Within RPBE+D3(BJ), a 2D form of 2H-tin disulfide (2 layers) is found to have a valence band maximum below the vacuum level of 7.0 eV. Experimentally, SnS2 (P-3m1) has an ionisation energy of 6.44 eV (single crystal, 300 K, slight surface contamination, possible band bending, XPS).
A 2D form of 3R-molybdenum diselenide (4 layers) was studied in DFT-LDA, where its hole eff. mass (directional harmonic avg.) equals 0.882 m_0.